Crystal	System	Theory	Remark	Result
gaseous N2O⁻	doublet, anion of: nitrous oxide	ωB97X-D3(BJ)	the ion is at best metastable	d(N–N) 1.182 Å; N–O bond length 1.299 Å; N-N-O angle 133 degrees
gaseous N2H	name: diazenyl radical	ωB97X-D3(BJ)	the neutral has a lower form	d(N–N) 1.168 Å; N–H bond length 1.053 Å; H-N-N angle 117 degrees
homogeneous gas reaction in which RhCl(CO)$_{2}$ oxidatively adds N$_{2}$H$_{4}$ to afford Rh(NH$_{2}$)$_{2}$Cl(CO)$_{2}$	-	ωB97X-D3(BJ)	-	product-state d_N–N of the scissile bond after cleavage 3.11 Å; Mayer bond order between the formerly bonded N atoms in the product 0.07; Rh-N distance (shorter new bond in the product) 1.92 Å; Rh-N Mayer bond order (shorter new bond in the product) 1.04; Rh-N distance (longer new bond in the product) 2.01 Å; Rh-N Mayer bond order (longer new bond in the product) 1.05